* ZnAl2GeAs4 [P-42m], (001) surface plane: r²SCAN γ_surf 0.92 J/m2